First-principles data

r2SCAN gives RbMgAsBr$_5$Cl (space group P1) (remark: doubtful) a hole effective mass m$_h$* harmonically averaged over directions of 5.969 m₀.
r2SCAN predicts that YSc$_2$In$_2$N$_5$ (space group Cm) has a hole effective mass m$_h$* harmonically averaged over directions of 0.560 m₀.
r2SCAN predicts that Ba$_3$BeN$_2$O (space group P4/mmm) has a hole effective mass m$_h$* harmonically averaged over directions of 0.897 m₀.
r2SCAN gives ordered Ga$_{0.25}$Al$_{0.75}$As$_{0.75}$Sb$_{0.25}$ (space group Cm) a hole effective mass m$_h$* harmonically averaged over directions of 0.216 m₀.
PBEsol predicts that Ca$_4$MgS$_5$ (space group Immm) has a hole effective mass m$_h$* harmonically averaged over directions of 0.485 m₀, a Voigt–Reuss–Hill shear modulus of 42.42 GPa, an isotropic Young's modulus in the Voigt–Reuss–Hill (VRH) scheme of 104.2 GPa, a ν$_{VRH}$ of 0.228, a longitudinal sound velocity v$_l$ (polycrystalline) of 6.708 km/s and a S-wave velocity of the polycrystalline material of 3.980 km/s.
PBEsol predicts that Be$_3$Cd$_2$Zn$_2$Te$_7$ (space group R3m) has a hole effective mass m$_h$* harmonically averaged over directions of 0.339 m₀, a Voigt–Reuss–Hill shear modulus of 23.98 GPa, an isotropic Young's modulus in the Voigt–Reuss–Hill (VRH) scheme of 61.99 GPa, a C$_{11}$ of 81.38 GPa and a C$_{12}$ of 31.01 GPa.
r2SCAN+D3(BJ)-ATM gives ordered ZnTe$_{0.75}$Se$_{0.25}$ (space group Amm2) a hole effective mass m$_h$* harmonically averaged over directions of 0.326 m₀.
rSCAN predicts that CsHSe (space group P2$_1$/m) has a hole effective mass m$_h$* harmonically averaged over directions of 1.042 m₀.
rVV10 predicts that BaAl2SnO6 (space group P-3m1) has a hole effective mass m$_h$* harmonically averaged over directions of 3.128 m₀.
r2SCAN predicts that ordered Zn$_{0.4}$Cd$_{0.6}$S$_{0.6}$Te$_{0.4}$ (space group C2) has a hole effective mass m$_h$* harmonically averaged over directions of 0.334 m₀, a frequency of the highest optical mode at Γ in the computed cell of 286.9 cm⁻¹ and a mixing energy relative to Zn$_5$S$_3$Te$_2$ and Cd$_5$S$_3$Te$_2$ in the C2 structure of 9.186 meV atom⁻¹.
r2SCAN gives NaIBr2 (space group P63/mmc) a hole effective mass m$_h$* harmonically averaged over directions of 1.454 m₀.
LDA predicts that CaLaZnNbO$_6$ (space group P1) (remark: doubtful) has a hole effective mass m$_h$* harmonically averaged over directions of 0.695 m₀.
r2SCAN predicts that VSbO$_5$ (space group C2/c) has a hole effective mass m$_h$* harmonically averaged over directions of 3.514 m₀.
AM05 gives Ag$_2$HgBr$_2$I$_2$ (space group P1) a hole effective mass m$_h$* harmonically averaged over directions of 0.582 m₀, a Voigt–Reuss–Hill shear modulus of 4.72 GPa, an isotropic Young's modulus in the Voigt–Reuss–Hill (VRH) scheme of 12.55 GPa, a ν$_{VRH}$ of 0.330 and a longitudinal sound velocity v$_l$ (polycrystalline) of 1.816 km/s.
PBEsol predicts that PbMgSSe (space group P$\bar{4}$m2) has a hole effective mass m$_h$* harmonically averaged over directions of 0.502 m₀.
LDA+U gives KCuCdS$_2$ (space group Cmme) a hole effective mass m$_h$* harmonically averaged over directions of 0.993 m₀ and a frequency of the highest optical mode at Γ in the computed cell of 415.5 cm⁻¹.